Formula & Space group & Functional & Remark & Formation energy [eV per atom] \\
\hline
CaPt₃B & P4mm & WC & doubtful: it includes the strain energy of another functional's geometry & -0.73 \\
ZnTiGeO₅ & C2/c & HSE06 & - & -2.24 \\